When the etch step (*O)2Si(CH3)2 + HF(g) + H2O(g) → (*O)2SiF(CH3) + CH4(g) + H2O(g) (HF replacing CH3, with H2O as the proton's relay) on amorphous SiO2 with 4.1 Si-CH3 per nm² (at the Si that starts bonded to O at 1.64, O at 1.65, C at 1.84 and C at 1.85 Å, whose 1.85 Å bond breaks, 1.45 nm² cell) is calculated with r2SCAN+rVV10 (remark: one patch of a glass that a learned potential made; one site of one small amorphous model), the lower bound on the transition state's imaginary frequency is 946 cm-1.